First-principles data

Compound & System & Theory & Remark & Activation barrier relative to the adsorbed state [eV] \\
\hline
hydroxylated ($\bar{1}$11) surface of monoclinic ZrO$_{2}$, with 4.5 bridging OH groups per nm² & reaction MoO2Cl2 → MoO2Cl* + Cl*, in-plane cell area 1.33 nm² & rev-vdW-DF2//r2SCAN+rVV10 & r2SCAN+rVV10 missed its lab check on barriers; includes a rearrangement of the surface; other bonds change too & 0.52 \\